Crystal; Space group; Case; experiment; Functional; Remark; Result
W(110) (clean surface); -; "AlCl3 adsorbed on a full inhibitor layer of aniline (bound by aniline → C6H6N* + ½ H2; 2.0 per nm²), 1.48 nm² cell"; -; transition-state theory on optB88-vdW//r2SCAN+rVV10; "not checked against measurements; with estimated vibrations"; "Arrhenius activation energy for molecular desorption (250 °C) 2.40 eV; log10 k_des (k_des in s⁻¹) for desorption of the intact molecule at 150 °C -11.9; log10 k_des (k_des in s⁻¹) for desorption of the intact molecule at 250 °C -6.4; log10 k_des (k_des in s⁻¹) for desorption of the intact molecule at 350 °C -2.7"
gallium nitride GaN; -; W_{i}; -; hybrid DFT (HSE06); "a lower state may be missing; spin-orbit coupling matters here, and is left out; less sure for a partly filled d or f shell; the host's gap may be too narrow; this method missed its lab check"; "(+4/+3) level relative to the valence band maximum 1.24 eV; (+4/+3) level's depth below the conduction band minimum 1.97 eV; (+3/+2) level relative to the valence band maximum 1.50 eV; (+3/+2) level's depth below the conduction band minimum 1.71 eV; (+2/0) level relative to the valence band maximum 2.76 eV; (+2/0) level's depth below the conduction band minimum 0.45 eV"
amorphous InGaZnO_x (In/Ga/Zn molar ratio 1/3/2); -; O atom (neighbours Ga at 1.87 Å (which has 4 O), Ga at 1.87 Å (4 O), Ga at 1.88 Å (4 O)), defect-free, quenched sample 4; -; DFT (r2SCAN); "not checked against measurements; a learned potential made the glass"; initial-state chemical shift of the O 1s binding energy from its mean in the defect-free film 0.58 eV
amorphous HfO2 with 6.7 OH per nm²; -; "(cyclopentadienyl)tris(dimethylamido)hafnium adsorbed on a full inhibitor layer of methanesulfonic acid (bound by MeSO3H + OH* → CH3SO3* + H2O; 4.2 per nm²), less one molecule per cell,, 1.19 nm² cell"; -; ωB97M-V//r2SCAN+rVV10; "not checked against measurements; one patch of a glass that a learned potential made; the reference layer relaxed to a lower form"; molecular adsorption energy (negative if bound) -1.04 eV
melt-quenched amorphous InGaZnO4 (quench rate 3 K/ps); -; O atom (bonded to 1 In, 1 Ga and 1 Zn at 1.82 to 2.06 Å), defect-free, quenched sample 2; -; HSE06 on r2SCAN geometries; "such values missed their lab check; a learned potential made the glass"; NQCC C_Q for ¹⁷O 3.87 MHz
α-quartz SiO2; -; Te_{O}, charge 0, atom: O with 2 Si at 1.61 to 1.62 Å, 4.9 Å from the defect; -; DFT (r2SCAN); -; "ground-state q_Bader(O) -1.61 e; Δq_Bader(O) relative to the pristine bulk 0.01 e"
cubic Ge; Fd-3m; in shear on (001) along [100], other stresses relaxed; -; DFT (r2SCAN); -; "shortest Ge–Ge bond length at peak stress among bonds present in the unstrained crystal 2.43 Å; longest Ge–Ge bond length at peak stress (bonds as defined in the unstrained crystal) 2.56 Å"
isolated system of one neutral phosphorus atom and one neutral tantalum atom; -; lowest electronic state found, head-on collision, by centre-of-mass energy; -; scalar-relativistic r2SCAN; "not checked against measurements; lacks spin-orbit coupling, which matters here"; "minimum interatomic separation R_min in a collision at 1 eV 1.681 Å; minimum interatomic separation R_min in a collision at 3 eV 1.629 Å; minimum interatomic separation R_min in a collision at 10 eV 1.503 Å; minimum interatomic separation R_min in a collision at 30 eV 1.300 Å; minimum interatomic separation R_min in a collision at 100 eV 1.040 Å; minimum interatomic separation R_min in a collision at 300 eV 0.803 Å"
gaseous Rh(C2H4)2Cp; -; -; -; PBE0-D3(BJ); -; "distance from the Rh centre to the nearest C ligand atom 2.105 Å; longest Rh–C distance, centre to ligand 2.272 Å; IAO charge on the central Rh 0.76 e; central-atom Rh net charge from Bader charge analysis 0.51 e"
AlB2-type BaGa2; -; r2SCAN structure; -; r2SCAN with spin–orbit coupling + Boltzmann transport with a constant mean free path; not checked against measurements; "orbital MR (B ⊥ I, Bλ = 100 T nm, three-axis average) 1.0 %; orbital MR (B ⊥ I, Bλ = 1000 T nm, three-axis average) 27 %; ordinary (orbital) longitudinal magnetoresistance averaged over three axes at a field–mean-free-path product of 100 T nm 0.20 %; ordinary (orbital) longitudinal magnetoresistance averaged over three axes at a field–mean-free-path product of 1000 T nm 7.4 %"
clean (0001) surface of Ru; -; reaction MoO2Cl2 → MoOCl2* + O* (dissociative adsorption), 1.01 nm² cell; -; RPBE//r2SCAN+rVV10; "not checked against measurements; other bonds change too"; reaction energy relative to the separated reactants -1.29 eV
surface reaction CH3CH2CH3_ads → CH3CHCH3_ads + H_ads on NiSi(111), Ni/Si termination; -; -; -; rev-vdW-DF2; -; "C-H bond length in the transition state (breaking bond) 1.51 Å; ν_imag of the transition state (magnitude, slab frozen) 1173 1/cm; net atomic Bader charges summed over the adsorbate in the transition state -0.33 e; ZPE difference between transition state and initial state -0.15 eV"
clean surface of Al2O3 in the amorphous phase; -; "surface Al atom (bonded to 3 O, and to F of the adsorbate; 0.6 Å below the adsorbate-free surface's top heavy atom) beside reacted HF (split into F (on Al) and H (on O)), coverage 0.90 per nm²"; -; r2SCAN ΔSCF on r2SCAN+rVV10 geometries; "its lab check passed, but had no case like this; one small patch, and a learned potential made the glass; other products may be lower"; "binding energy offset of the aluminum 2p3/2 photoemission peak from the substrate's own peak 0.44 eV; Al 2p3/2 CLS in the initial-state approximation, relative to the substrate peak -0.09 eV; relaxation contribution to the Al 2p3/2 chemical shift with respect to the substrate peak 0.53 eV"
monoclinic (P21/c) Hf0.5Zr0.5O2 with Y on 6.25% of the cation sites, Sc on 6.25% of the cation sites and compensating vacancies on 3.12% of the O sites; -; stress-free, one quasi-random Hf14Zr14Y2Sc2O62 cell; -; DFT (LDA); not checked against measurements; direction-averaged optical permittivity 4.98
hexagonal tantalum silicide TaSi2; P6_222; off-center C on Ta's site; -; DFT (r2SCAN); -; "relaxation volume in a 243-site supercell -0.6 Å^3; shortest defect–Si distance 1.86 Å; Δr(C), displacement of the defect atom from the site centre 1.25 Å; QTAIM charge of the C defect atom -2.66 e"
diamond cubic Si; Fd-3m; Ag on Si's site, net spin 2 μB at charge +1 and 1 μB at charge 0; Si (Fd-3m): defect level above the valence band 0.34 eV (for Ag, donor), defect level below the conduction band 0.79 eV (for Ag, donor); DFT (r2SCAN); "the spin is unsure; this method missed its lab check"; "(+1/0) level relative to the valence band maximum 0.15 eV; (+1/0) level's depth below the conduction band minimum 0.63 eV"
beta-Si3N4; -; Sb_{N}, on the N site with 3 Si neighbours at a mean 1.74 Å, net spin 1 μB at charge +1 and 0 μB at charge 0; -; DD-r2SCAN; "it has rearranged away from the named sites; one charge is never the lowest (negative U); such values missed their lab check"; "FWHM at 0 K of the luminescence from electron capture by a centre of charge +1 0.58 eV; PL band width W(0 K) for hole capture by the 0 state 0.54 eV"
amorphous In-Ga-Zn oxide (In:Ga:Zn = 1:1:4); -; "In atom (bonded to 6 O; 3.79 Å from the defect) at an O vacancy holding one H (charge -1; as H on metal; the missing O was bonded to 1 In and 3 Zn; nearest metals Zn at 1.6 Å, Zn at 1.8 Å, In at 2.0 Å, Zn at 2.1 Å and Zn at 3.5 Å)"; -; HSE06 on r2SCAN geometries; "such values missed their lab check, which had only other elements; a learned potential made the glass; it may ionize in a larger cell; metals trap two of the electrons, and in HSE06 such forms are almost never as stable as charge +1; the sign means little, as η is near 1"; ¹¹⁵In quadrupolar coupling constant C_Q 126 MHz
the reaction Al(CH3)Cl* → AlCl* + CH3* on Mo(110); -; -; -; harmonic transition-state theory on r2SCAN+rVV10//rev-vdW-DF2; the same calculation in rev-vdW-DF2 missed its lab check on barriers; base-10 logarithm of the per-site reverse rate constant in s⁻¹ at 300 °C and unit coverages 3.4
Mg at the coincidence interface of Cu(111) with β-Si3N4(0001); -; one solute atom per 0.50 nm², matched at 9:1 surface cells, rotated by 0°, Si3N4 strained by -0.3% and -0.3%; -; RPBE; "the same calculation in r2SCAN missed its lab check; an idealized interface, with no sites tried inside the Si3N4; the conductor would break within itself first; the fracture surfaces are metastable"; Rice-Wang change in work of separation per solute atom, solute on the Cu fracture surface (negative if embrittling) 0.28 eV
B interstitial within a freestanding 2H-MoS2 monolayer; -; -; -; r2SCAN+rVV10; "the same atoms are lower as another defect; not checked against measurements"; binding energy of the free neutral atom to the sheet (positive if bound) 2.67 eV
F-loss channel forming ZnH⁻ in DEA to gaseous ZnHF; -; -; -; ωB97M-V//ωB97X-D3(BJ); not checked against measurements; reaction threshold energy from thermochemistry at 0 K 4.65 eV
the reaction CHCHCHCHCHO* + O* → CHCHCHCCHO* + OH* on Cu(111); -; -; -; optB88-vdW//rev-vdW-DF2; not checked against measurements; reaction energy for separately adsorbed reactants and products -0.08 eV
non-crystalline In-Ga oxide of metal composition In:Ga = 2:1; -; "Ga atom (neighbours O at 1.84, 1.85, 1.85 and 1.95 Å; nearest metal In at 3.13 Å), defect-free, quenched sample 2"; -; DFT (r2SCAN); "not checked against measurements; a learned potential made the glass"; initial-state chemical shift of the Ga 1s binding energy from its mean in the defect-free film 0.05 eV
amorphous In2O3; -; "In atom (bonded to 5 O; 3.64 Å from the defect) at an O vacancy (charge +2; the missing O was bonded to 3 In; nearest metals In at 2.2 Å, In at 2.4 Å, In at 2.6 Å, In at 3.2 Å and In at 3.6 Å)"; -; LAK on r2SCAN geometries; "such values missed their lab check, which had only other elements; a learned potential made the glass"; ¹¹⁵In quadrupolar coupling constant C_Q -229 MHz
Co at the Σ11 (113)[1-10] symmetric tilt grain boundary in fcc Rh; -; substituting for Rh 2.3 Å from the boundary plane, one solute atom per 0.84 nm²; -; DFT (r2SCAN); this method missed its lab check; segregation energy ΔE_seg from a bulk Rh substitutional site (negative if bound) 0.02 eV
gaseous IrCp(CO)(py); -; py: pyridine; -; ωB97M-V//PBE0-D3(BJ); -; ground-spin-state multiplicity 1
tetragonal lithium rhodium silicide LiRh2Si2; P4/mbm; r2SCAN structure; -; r2SCAN with spin–orbit coupling; -; "specific Sharvin conductance, (001) plane 0.433 ×10¹⁵ S/m²; specific Sharvin conductance, (100) plane 0.376 ×10¹⁵ S/m²; specific Sharvin conductance, (110) plane 0.375 ×10¹⁵ S/m²; specific Sharvin conductance, (101) plane 0.420 ×10¹⁵ S/m²; specific Sharvin conductance, (111) plane 0.407 ×10¹⁵ S/m²"
perovskite SrTiO3 supercell of 4 formula units with 1 Ti replaced by Zn and 1 O removed; -; lowest arrangement found, stress-free, space group Cm; -; DD-PBE0 on r2SCAN+rVV10 geometries; "not checked against measurements; its symmetry isn't settled"; calculated energy gap 3.5 eV
gas-phase reaction Co(MeCp)2 → Co(MeCp) + MeCp; -; -; -; a collision-limit estimate on CCSD(T)//PBE0-D3(BJ); "not checked against measurements; a ground state's spin is unsure; a large T1 diagnostic; the program warned about an electronic state"; "upper limit of log10 k∞ (k∞ in s⁻¹) at 200 °C -27.4; upper limit of log10 k∞ (k∞ in s⁻¹) at 300 °C -19.1; upper limit of log10 k∞ (k∞ in s⁻¹) at 400 °C -13.2"
the reaction AlHF* → AlF* + H* on Al-terminated Al3Ta(110); -; -; -; rev-vdW-DF2; "this method missed its lab check; the saddle has no imaginary mode on a rigid slab; the top lies below the separated reactants or products"; forward barrier E_a,fwd, referenced to the adsorbed reactant 0.56 eV
V_O-2H complex in a-InGaZnO with In:Ga:Zn = 2:1:1; -; -; -; hybrid DFT (HSE06); "a learned potential made the glass; not checked against measurements; the RPA puts such levels lower in energy"; "std. dev. of the charge-state transition level ε(+2/0) over sites 0.20 eV; std. dev. of ε(+2/0) across sites, each charge state taken after any hop to lower energy 0.26 eV"